Calculated properties

[DFT-PBEsol] gamma-AlH₃, Ge(Al) center (site 2 of 2), 16.7% Ge-doped: unit-cell edge length a = 5.433 angstrom, b-axis lattice constant = 7.432 angstrom, cell parameter along the c axis = 5.915 angstrom, average distance from the impurity site to the 6 nearest atoms = 1.766 angstrom, per-atom volume change ΔV/V_0 = 4.335 %